With PBE, we obtain for a neutral Ni-on-Fe antisite in Fe4CoNi3 (space group Cmmm) (32-atom cell, from the pure elements) an E_form of -0.09 eV.

With PBEsol, we obtain for Ge5S2Te3 (space group Cm, no. 8) a formation energy of -0.16 eV atom⁻¹.

With SevenNet-0 (machine-learned potential), we obtain for FeCoNi2B2 (space group Fmm2) a mean atomic volume of 8.8 Å^3/atom.

Calculations on a (100) film of TiNiSi2 (about 8 Å thick (on the ordered crystal's own axes), with Hf for the outermost Ti) with PBE yield a work function Φ of 4.04 eV.

As measured, bulk GeO2 (hexagonal, quartz type, P3121) has a band gap of 6.6 eV. Calculations on the (0001) surface of alpha-quartz GeO2 (space group P3221) (11.3 Å film) with PBEsol yield a calculated direct gap E_g,dir of 3.140 eV.

With LDA, we obtain for a neutral missing N atom (v_{N}) in HfTiN2 (hafnium titanium nitride) (space group P-6m2, no. 187) (pure-element reservoirs, 36-atom supercell) (remark: doubtful: it includes the strain energy of another functional's geometry) an E_form of 4.35 eV.

Calculations on Sr2SbVO6 (space group Pm, no. 6) with PET-OMat-S (machine-learned potential) yield a modulus of rigidity (Hill average) of 32.28 GPa, an E_Hill of 84.01 GPa, a maximum phonon frequency at Γ (simulation cell) of 790.1 cm-1, a Poisson's ratio (Voigt–Reuss–Hill average) of 0.301, a polycrystalline longitudinal elastic wave velocity v_l of 4.992 km/s and an aggregate shear-wave velocity V_S of 2.662 km/s.

With PET-OMAD-S (machine-learned potential), we obtain for a (11-20) slab of WC-type ZrTe (7.6 Å thin film) a specific surface energy of 1.14 J/m2.

With r2SCAN, we obtain for a (111) slab of Ti-Ga compound TiGa3 (space group Pm-3m, no. 221) (4.5 Å thin film) an average nearest-neighbor distance of 2.682 Å, a separation of the film's two opposite outermost atomic planes of 2.659 Å and a smallest interatomic separation of 2.664 Å.

With r2SCAN, we obtain for a (110) slab of B19 CdMg (6.9 Å thin film) a near-Fermi-level density of states (DOS, window half-width ≈ 0.2 eV) of 0.384 states/eV per atom.

With PBE, we obtain for ScTaAl2Si2 (scandium tantalum aluminum silicide) (space group C2, no. 5) a near-Fermi-level density of states (DOS, window half-width ≈ 0.4 eV) of 0.666 states/eV per atom.

With r2SCAN+rVV10, we obtain for a (100) slab of Ca2Sr2SiGe (space group Pmn2_1, no. 31) (9.8 Å thin film) a calculated direct gap E_g,dir of 0.435 eV.